Calculated properties

trigonal Ba₂Co₂F₁₁ (space group P3₂); r2SCAN+U; barium 5p occupation number per atom 6.0; occupied Ba 5p band center relative to the valence band maximum -9.01 eV; cobalt 3d occupation number per atom 6.6; occupied Co 3d band center relative to the valence band maximum -4.34 eV; fluorine 2p occupation number per atom 5.7; occupied F 2p band center relative to the valence band maximum -2.00 eV
monoclinic Sc₃AsOS (space group P2₁/m); r²SCAN; oxygen 2p occupation number per atom 4.9; DOS-weighted average of E − E_F over occupied O 2p states -6.20 eV; sulfur 3p occupation number per atom 4.8; DOS-weighted average of E − E_F over occupied S 3p states -5.38 eV
hexagonal Pu (space group P6₃/mmc); r²SCAN; plutonium 6d occupation number per atom 2.1; DOS-weighted average of E − E_F over occupied Pu 6d states -1.56 eV; plutonium 5f occupation number per atom 5.3; DOS-weighted average of E − E_F over occupied Pu 5f states -1.04 eV
orthorhombic La₂Pd₅Si₃ (space group Cmc2₁); r²SCAN; lanthanum 5d occupation number per atom 2.0; DOS-weighted average of E − E_F over occupied La 5d states -2.48 eV; lanthanum 4f occupation number per atom 0.2; DOS-weighted average of E − E_F over occupied La 4f states -2.00 eV; palladium 4d occupation number per atom 9.2; DOS-weighted average of E − E_F over occupied Pd 4d states -3.57 eV
Pt2AgZn (space group R-3m); r²SCAN; platinum 5d occupation number per atom 9.2; DOS-weighted average of E − E_F over occupied Pt 5d states -3.29 eV; silver 4d occupation number per atom 9.9; DOS-weighted average of E − E_F over occupied Ag 4d states -4.77 eV; zinc 3d occupation number per atom 10; DOS-weighted average of E − E_F over occupied Zn 3d states -7.66 eV
monoclinic Ti₈Bi₂Te (space group C2/m); r²SCAN; tellurium 5s occupation number per atom 1.7; DOS-weighted average of E − E_F over occupied Te 5s states -13.29 eV; tellurium 5p occupation number per atom 4.3; DOS-weighted average of E − E_F over occupied Te 5p states -5.22 eV
Sc4Zn3Ga (space group R-3m); r²SCAN; scandium 3d occupation number per atom 2.1; DOS-weighted average of E − E_F over occupied Sc 3d states -1.65 eV; zinc 3d occupation number per atom 9.9; DOS-weighted average of E − E_F over occupied Zn 3d states -7.31 eV; gallium 4s occupation number per atom 1.3; DOS-weighted average of E − E_F over occupied Ga 4s states -6.60 eV
tetragonal ScIrZn₂ (space group I4/mmm); r²SCAN; scandium 3d occupation number per atom 2.2; DOS-weighted average of E − E_F over occupied Sc 3d states -3.00 eV; iridium 5d occupation number per atom 8.3; DOS-weighted average of E − E_F over occupied Ir 5d states -2.93 eV; zinc 3d occupation number per atom 9.9; DOS-weighted average of E − E_F over occupied Zn 3d states -7.78 eV